First-principles data

[HSE] hexagonal Cs5Ti4O6F9 in P63/mmc: theoretical direct gap Eg^dir = 4.45 eV, theoretical energy gap including spin-orbit interaction = 4.35 eV, ρ_calc = 4.83 g/cc, ΔE vs. competing phases = 87 meV per atom
[r²SCAN] tetragonal ZnSnP2 in P-4m2: ΔHf = -0.27 eV/atom; vs experimental value: ZnSnP2 (I-42d): formation enthalpy = -86.6 kJ/mol
[HSE] orthorhombic Ba3Tb2O4(O2)2 in Cmce (remark: 4f levels left out): theoretical bandgap = 3.88 eV
[r²SCAN+D4] monoclinic NbS2Cl2 in C2/m, (11-2)-oriented surface: surface energy γ = 0.23 J m-2
[GGA-PBEsol] tetragonal Ba3CrO5 in P4/mmm (remark: the magnetic order is undecided): largest site-resolved magnetic moment = 1.59 μB, Js = 0.17 T, absolute DOS spin polarization at EF = 100 %, energy by which FM order is favored over the best competing order = 1 meV per magnetic atom
[r²SCAN+rVV10] monoclinic Hg5Cd12SnSe6S12 in Cm: net magnetic moment μ = 0.00 μB per atom
[r²SCAN+U] monoclinic Zn4Mn3Fe4O16 in Cm: ΔHf = -1.73 eV/atom
[r²SCAN+U+rVV10] tetragonal BiFeO4 in I41md: largest site-resolved magnetic moment = 3.99 μB, Js = 0.00 T, energy by which FM order is favored over the best competing order = -107 meV per magnetic atom